First-principles data

Compound  Case  Theory  Remark  Result
OH-terminated m-HfO$_2$($\bar{1}$11) (terminal OH: 2.3 nm⁻², bridging OH: 2.3 nm⁻²)  C atom (in C8H20N2OTa; bonded to N and 3 C) of the adsorbed product of the step O-Ta(NtBu)(NEt2)2* + H2O → O-Ta(NtBu)(NEt2)(OH)* + HNEt2 (earlier: Ta(NtBu)(NEt2)3 binds at O-H and loses NEt2 as HNEt2), surface coverage 0.76 nm⁻²  HSE06 ΔSCF on r2SCAN+rVV10 geometries  not checked against measurements; the product may have lower forms  core-level C 1s binding-energy shift (relative to C bonded to N and 3 C in gaseous Ta(NtBu)(NEt2)3) -0.15 eV
amorphous SiO$_2$ bearing 4.1 OH groups per square nanometer  C atom (in a molecule with no bond to the surface; bonded to 3 H and C; one of 3 alike) of intact adsorbed tBuCOOH, surface coverage 0.69 nm⁻²  r2SCAN ΔSCF on r2SCAN+rVV10 geometries  not checked against measurements; one small patch, and a learned potential made the glass; the surface is metastable, as it has a lower form  core-level C 1s binding-energy shift (relative to C bonded to 3 H and C in gaseous tBuCOOH, a mean over 3 such atoms) -0.50 eV; initial-state part of the C 1s shift (relative to C bonded to 3 H and C in gaseous tBuCOOH, a mean over 3 such atoms) 0.17 eV; final-state (screening) part of the C 1s shift (relative to C bonded to 3 H and C in gaseous tBuCOOH, a mean over 3 such atoms) -0.67 eV